Compound & Symmetry & Case & Method & Remark & Result \\
\hline
Sn4SiGe5 & Cm & - & SevenNet-0 (machine-learned potential) & - & longitudinal wave speed c$_{L}$ in a polycrystal 3.548 km/s; polycrystalline transverse sound velocity 1.640 km/s; Debye temperature Θ$_{D}$ from the average sound velocity 180.8 K \\
AuZn$_{5}$ & P$\bar{6}$2m, No. 189 & under an applied pressure of 2.5 GPa & DFT (PBEsol) & - & V/N 14.0 A^3/atom \\
Zr2VMo2 & R-3m & - & r2SCAN meta-GGA & - & N(E) within ~0.2 eV of E$_{F}$ 1.100 states/eV per atom \\
CaIrRh$_{3}$Y & R3m, No. 160 & under +3.6% shear between [0001] and [1$\bar{1}$00] & CHGNet 0.3.0 (machine-learned potential) & - & ΔE vs. the undeformed cell 2.900 meV per atom; shearing stress 1.423 GPa \\
La$_{2}$MgO$_{6}$Si & C2/m, No. 12 & - & MACE-MPA-0 (machine-learned potential) & - & lowest optical phonon frequency at Γ (imaginary shown as negative) 28.42 1/cm \\
AlCInSc$_{2}$ & P4/mmm, No. 123 & - & PET-OMAD-S (machine-learned potential) & - & bulk modulus B 105 GPa \\
HgPbSe$_{2}$ & P$\bar{4}$m2, No. 115 & +1% (110) biaxial strain & HSE06 hybrid DFT & - & a-axis lattice constant 4.555 Å; c lattice constant 6.689 Å; crystallographic density D$_{x}$ 6.771 g cm⁻³; average distance from each atom to its closest neighbor 2.768 Å; shortest Se–X distance (X in the first shell) 2.704 Å; maximum first-shell Se–neighbour separation r$_{max}$ 2.957 Å \\
Hf2PtSe3STe2 & Cm & +1% biaxial strain in the (001) plane & rVV10 & - & ΔE vs. the undeformed cell 1.729 meV per atom; mean in-plane stress σ$_{∥}$ (positive = tensile) 1.051 GPa \\
Co$_{3}$GaIn$_{2}$Sc$_{6}$ & Cmmm, No. 65 & - & PET-OMat-S (machine-learned potential) & - & bulk modulus B 88 GPa \\
In$_{2}$N$_{4}$ScY & R3m, No. 160 & - & DFT (PBEsol) & - & second-order elastic constant C$_{13}$ 97.03 GPa; second-order elastic constant C$_{33}$ 343.3 GPa; second-order elastic constant C$_{44}$ 94.22 GPa; VRH Poisson's ratio 0.254; longitudinal wave speed c$_{L}$ in a polycrystal 6.891 km/s; polycrystalline transverse sound velocity 3.955 km/s \\
BiInTe$_{2}$ & R3m, No. 160 & - & r2SCAN meta-GGA & - & bulk modulus B 21 GPa \\
CaFe2O4-type In$_{2}$O$_{4}$Sr & - & (001) biaxial strain, ε$_{∥}$ = +1.6%, ε$_{⊥}$ = 0 & r2SCAN+D3(BJ) & - & mean electronic dielectric constant ε$_{∞}$ 4.246; mean long-wavelength refractive index 2.061 \\
ordered Sn$_{0.5}$Ge$_{0.5}$O$_{2}$ & I$\bar{4}$m2, No. 119 & under an applied pressure of 20 GPa & HSE06 hybrid DFT & - & computed direct band gap 4.935 eV \\
Cu$_{3}$Ir$_{4}$ & R3, No. 146 & - & rMS-RPBEl & doubtful: it includes the strain energy of another functional's geometry & formation energy from the elements 0.13 eV per atom \\
O$_{6}$TaYZr & P4$_{2}$nm, No. 102 & constrained to the ScZrTaO$_{6}$ lattice & ωB97X & - & computed direct band gap 10.67 eV \\
AgInSeTe & I2$_{1}$2$_{1}$2$_{1}$, No. 24 & - & r2SCAN+D3(BJ) & - & computed direct band gap 0.444 eV \\
HfNW & P31m, No. 157 & - & DFT (PBEsol) & - & lowest optical phonon frequency at Γ (imaginary shown as negative) 107.7 1/cm; ρ$_{ab}$ (phonon-limited, 300 K) 44.91 uOhm cm; c-axis electron-phonon resistivity at room temperature 23.78 uOhm cm; electron-phonon coupling strength λ 0.353; electron mean free path λ (300 K) 5.732 nm \\
TiSi3C4 & P3m1 & +0.8% uniaxial strain along [0001] & PET-OMAD-S (machine-learned potential) & - & V/N 11.1 A^3/atom \\
NbRh2Zn & P4/mmm & - & vdW-DF2 & - & Debye temperature Θ$_{D}$ from the average sound velocity 282.4 K \\
Ga$_{2}$PtRuTi$_{2}$ & P$\bar{6}$m2, No. 187 & - & OFR2 & doubtful: it includes the strain energy of another functional's geometry & formation energy from the elements -0.68 eV per atom \\
Ag$_{2}$Ba$_{2}$F$_{2}$SeTe & P4mm, No. 99 & - & r2SCAN meta-GGA & - & V/N 23.8 A^3/atom \\
BiF$_{4}$Na & I4$_{1}$/amd, No. 141 & - & DFT (PBEsol) & without LO-TO splitting & highest optical phonon frequency at Γ 429 1/cm \\
AlCuTa & Imma, No. 74 & - & MACE-MPA-0 (machine-learned potential) & without LO-TO splitting & highest optical phonon frequency at Γ 438 1/cm \\
GeHfO$_{4}$ & I$\bar{4}$m2, No. 119 & - & SevenNet-0 (machine-learned potential) & - & second-order elastic constant C$_{44}$ 47.81 GPa; VRH Poisson's ratio 0.356; longitudinal wave speed c$_{L}$ in a polycrystal 5.910 km/s; polycrystalline transverse sound velocity 2.795 km/s; Debye temperature Θ$_{D}$ from the average sound velocity 401.7 K \\